Formula  System  Method  Remark  Distance from the Co solute to the nearest Al atom [Å]  Distance from the Co solute to the nearest N atom [Å]  Bader partial charge of the Co impurity atom [e]  Local magnetic moment of the Co solute from Hirshfeld analysis [μB]  Voronoi volume of the Co solute [Å3]
Co substituting for Sc at the coincidence interface of Al3Sc(111) with N-terminated TiN(111)  most stable site, one solute atom per 0.87 nm², matched at 1:4 surface cells, rotated by 0°, TiN strained by -3.4% and -3.4%  r2SCAN  an idealized interface, with no sites tried inside the TiN  2.24  2.84  -3.91  0.00  12.0